Computed values

Compound	Space group	Method	Result
AuY2Te	Cmcm	r2SCAN+rVV10	B0 75 GPa
AlNb4	Fmmm	DFT-r2SCAN	E_f -0.12 eV/atom
AlRuNiHf	F-43m	DFT-r2SCAN	net magnetic moment μ 0.13 μ_B/atom
ordered Ba3.5Ca0.5IrO6	R32	DFT-r2SCAN	Ir magnetic moment 0.47 μB